Computed values

SiC (P63mc), interstitial B at the C core of the basal 30° Shockley partial, 4H polytype, Burgers vector 1/3⟨1-100⟩, line along ⟨11-20⟩, glide plane (0001), core structure: glide set, with its core atoms paired along the line, one defect per 12.3 Å of line
functional: r²SCAN
remark: this method missed its lab check in Si
defect–dislocation interaction energy, attraction counted as positive, Fermi energy 0.44 eV above the valence band edge: 4.44 eV
defect–dislocation interaction energy, attraction counted as positive, Fermi energy 1.85 eV above the valence band edge: 5.61 eV